{"formula": "La interstitial in a-Ta50C25N25", "case": "relaxation started from the biggest holes in the network, averaged over sites", "xc": "DFT-r2SCAN", "remark": "a learned potential made the glass", "Bader charge of La (at rest) [e]": 1.44, "Bader volume of La (at rest) [Å³]": 18.0, "magnetic moment of La (at rest) [μB]": 0, "distance from La to its nearest atom (at rest) [Å]": 2.35}